DFT results

According to HSE06, the (11-20) surface of RaCd2P2 (P-3m1) (11.0 Å film) has a calculated Eg of 1.08 eV.
According to HSE06, the (110) antimony oxysulfide surface (#36) (3.7 Å film) has a calculated direct gap Eg,dir of 2.462 eV.
According to AM05, Pt₂B (#194) has a DOS near EF (about ±0.4 eV) of 0.508 states/eV per atom.
According to RPA@r2SCAN, Al₄PN₃ (#221) has an E_form of -0.64 eV per atom.
At the HSE06 level, the (101̄0) β-strontium cyanamide surface (5.7 Å film) shows a calculated direct gap Eg,dir of 1.720 eV.
According to HSE06, the (100) MoV₈ surface (#139) (8.9 Å film) has a workfunction of 3.64 eV.
According to r2SCAN+D3(BJ), a freestanding sheet of WNbSSe₃ (#31) (1 layer) has an energy of cleavage of 0.48 J/m².
At the BLYP level, Fe₃MnNb₄ (#229) shows a magnetic moment of 0.39 μB per atom.
According to LDA, Si_{C} in In₂Y₆C (#225) (1 in 4) has a DOS near EF (about ±0.4 eV) of 0.711 states/eV per atom.
Experimentally, bulk La2S3 (γ, Th3P4-defect structure, I-43d) has an optical gap of 2.8 eV. According to HSE06, the (010) lanthanum sulfide surface (#12) (12.6 Å film) has a calculated direct gap Eg,dir of 3.288 eV.
At the r²SCAN level, WLaB₄ (#65) shows a V/N of 11.6 Å³ per atom.
According to GGA-PBEsol, a vanadium-for-W substitution in hP12-tungsten diboride (1 in 16) has a substitution energy E_sub of -1.25 eV.
According to GGA-PBEsol, the (101̄0) Zn₅Au surface (#189) (16.5 Å film) has a DOS near EF (about ±0.2 eV) of 0.214 states/eV per atom.
According to PBEsol+DMFT, the (100) AgRhTe₄ surface (#10) (15.4 Å film) has a max. long-lived d moment (PM state) of 0.022 μB, a largest unscreened (instantaneous) d-shell local moment of 1.147 μB and a m*/m_band of 1.009.
According to LDA, Au substituting for Al in Ta4AlC3 (P63/mmc) (25% Au) has a DOS near EF (about ±0.4 eV) of 0.314 states/eV per atom.
At the HSE06 level, a (001) film of HfZr2Rh3 (about 15 Å thick (on the ordered crystal's own axes), with Ir for the outermost Rh) shows a DOS near EF (about ±0.2 eV) of 0.299 states/eV per atom.
According to r2SCAN+SOC, PtCu₄Ca₂Ge₃ (#115) has a DOS near EF (about ±0.4 eV) of 0.376 states/eV per atom.
According to r²SCAN, neutral Hg_{Ba} in CuBa₂HgO₄ (#123) (32-atom cell) has a DOS near EF (about ±0.4 eV) of 0.120 states/eV per atom.
At the HSE06 level, Ge₂Bi₂Se₅ (#164) shows a calculated Eg of 0.80 eV.
At the r²SCAN level, Cd5HgSbSe5 (R3) (middle pair) (remark: doubtful: the reference from which the result counts may be unsound) shows an E_int of the pair (< 0 for attraction) of -0.292 eV.
According to SOGGA, CdHg2Te3 (P3m1) has a calculated E_LUMO − E_HOMO of 0.000 eV.
According to r²SCAN, the (001) surface of CoPt2 (I41/amd) (22.9 Å film) (remark: doubtful) has a DOS near EF (about ±0.2 eV) of 0.814 states/eV per atom.
At the r2SCAN+rVV10 level, Zn_{Cu} in CuRh₂Si (#225) (1 in 8) shows a substitution energy E_sub of -0.75 eV.
According to r2SCAN+D3(BJ), a freestanding sheet of ordered NiSe₀.₅S₁.₅ (#164) (2 layers) has a calculated Eg of 0.00 eV.